Crystal	Symmetry	System	Method	Result
(100) ordered CdSn₀.₅Si₀.₅P₂ surface	No. 82	8.6 Å slab	DFT (PBEsol)	EA 4.19 eV
(110) TiTaMoIr surface	No. 216	8.9 Å slab	HSE06 hybrid DFT	calculated bandgap energy 0.00 eV